Calculated properties

Task: estimate the HSE06 + transition-state theory with r2SCAN prefactors result for a-InGaZnO4 with interstitial H (mean over sites) (remark: a learned potential made the glass; not checked against measurements; leaves out hops that are too fast for the theory, which lowers the mean).
Answer: log10 proton-transfer rate constant (s⁻¹) at 400 °C, O–H···O → O···H–O, lowest-barrier hop, q = +1 8.4

Task: estimate the HISS + transition-state theory with r2SCAN prefactors result for oxygen vacancy in 2:1:3 amorphous In-Ga-Zn oxide (In:Ga:Zn cation ratio) (mean over sites) (remark: a learned potential made the glass; not checked against measurements).
Answer: log10 k_hop(100 °C) in s⁻¹, minimum-Em vacancy jump, vacancy charge +2 3.9 and log10 k_hop(250 °C) in s⁻¹, minimum-Em vacancy jump, vacancy charge +2 6.5